{"formula": "orthorhombic LaSbS3", "sg": "Pna21, No. 33", "case": "(010) slab", "xc": "r²SCAN", "surface energy σ [J/m2]": 0.28}
{"formula": "NiAs-type TiSb", "sg": "P63/mmc, No. 194", "case": "(10-12) slab", "xc": "r²SCAN", "surface energy σ [J/m2]": 1.15}
{"formula": "Ni2FeO2(BO3)", "sg": "Pbam", "case": "(001) surface", "xc": "r2SCAN+U", "surface energy σ [J/m2]": 1.22}
{"formula": "Ho3Te2", "sg": "Pnma", "case": "(201) surface", "xc": "r²SCAN", "surface energy σ [J/m2]": 0.80}
{"formula": "rhombohedral Na6PdSn2", "sg": "R-3m, No. 166", "case": "(0001) slab", "xc": "r²SCAN", "surface energy σ [J/m2]": 0.27}
{"formula": "Ba2YAg5S6", "sg": "C2/m", "case": "(31-5) surface", "xc": "r2SCAN+rVV10", "remark": "perhaps lowered by a distortion", "surface energy σ [J/m2]": 0.74}
{"formula": "trigonal SrMg17Zn18Se18S18", "sg": "P3m1, No. 156", "case": "(11-20) slab", "xc": "r²SCAN", "surface energy σ [J/m2]": 0.50}
{"formula": "MnAuSn", "sg": "F-43m", "case": "(311) surface", "xc": "r²SCAN", "surface energy σ [J/m2]": 1.08}
{"formula": "orthorhombic PbIBr", "sg": "Pnma, No. 62", "case": "(201) slab", "xc": "r2SCAN+rVV10", "surface energy σ [J/m2]": 0.25}
{"formula": "rhombohedral ScSbO3", "sg": "R3m, No. 160", "case": "(01-12) slab", "xc": "r2SCAN+rVV10", "surface energy σ [J/m2]": 1.19}
{"formula": "triclinic SrCa3La2Sb2O12", "sg": "P1, No. 1", "case": "(1-12) slab", "xc": "r²SCAN", "surface energy σ [J/m2]": 1.22}
{"formula": "triclinic Fe2Co13", "sg": "P-1, No. 2", "case": "(02-3) slab", "xc": "r²SCAN", "surface energy σ [J/m2]": 2.42}